[DFT (PBE)] ordered Sn0.5Si0.5O2 (space group Cc), under +5.4% shear between [010] and [001]: calculated lowest direct bandgap = 3.088 eV
[HSE03] ordered BaZr0.5Ti0.5O3 (space group P4/mmm), under an applied pressure of 12 GPa: calculated lowest direct bandgap = 3.793 eV